At the DFT-r2SCAN level, W2Ni3Si (P63/mmc) shows a CIELAB lightness L* of 79, a CIE a* of 0.00, a b* (CIELAB color) of 3 and a CIE 1976 a,b chroma of 3.